Calculations on the (10-10) surface of AlScN2 (R-3m, No. 166) (slab thickness = 5.3 Å) with GGA-PBE yield a calculated Eg of 0.47 eV.
With HSEsol, we obtain for a sheet of PtSnS2Se2 a calculated Eg of 1.53 eV.
With GGA-PBE, we obtain for a (110) film of AlCo (≈10-Å-thick layer) a calculated Eg of 0.00 eV.
Calculations on the (11-20) surface of MgCd3S2Te2 (R3m) (10.8 Å film) with r²SCAN yield a calculated Eg of 1.75 eV.